Computed values

| Formula | Space group | Method | Remark | Net moment [μB/atom] |
|---|---|---|---|---|
| Al8 Ba1 Cs1 La1 Mg8 N16 Sr1 | I4̄, #82 | DFT-r2SCAN | - | 0.00 |
| Ta2S3 | P-62m | DFT-r2SCAN | - | 0.00 |
| Mn2WAl | Fm-3m | DFT-r2SCAN | - | 1.29 |
| SrSO4 | P212121 | DFT-HSE06 | - | 0.00 |
| ordered BeTe₀.₂S₀.₈ | P2₁, #4 | DFT-HSE06 | - | 0.00 |
| monoclinic copper germanium sulphide | - | HSEsol | - | 0.00 |
| Gd3 Ir1 Te2 | P2₁/m, #11 | r2SCAN+rVV10 | - | 1.22 |
| PrSbTe | P4/nmm | DFT-r2SCAN | 4f moments left out | 0.00 |
| Hg1 N2 O6 | Ccce, #68 | r2SCAN+D4 | - | 0.00 |
| Ga1 Li7 Nb8 O16 | P3̄m1, #164 | DFT-r2SCAN | - | 0.00 |
| Bi2 Pt1 Se2 | P1, #1 | DFT-r2SCAN | - | 0.00 |
| Al2 Si1 Zr1 | I4̄m2, #119 | DFT-r2SCAN | - | 0.00 |
| MoB2O6 | Pmn21 | r2SCAN+U | - | 0.00 |
| As16 Cd12 Mg5 Sr7 | Cm, #8 | DFT-r2SCAN | - | 0.00 |
| Ag1 Au11 Cu10 Pd2 | P4/mmm, #123 | DFT-r2SCAN | - | 0.00 |
| Al1 N4 Sc4 Zr1 | P6₃/mmc, #194 | r2SCAN+rVV10 | - | 0.00 |